Computed values

HgCdTeS in #160, carriers: electrons by HSE06 without spin-orbit coupling, at 300 K => electron density-of-states effective mass (HSE06 without spin-orbit coupling) 0.07 m₀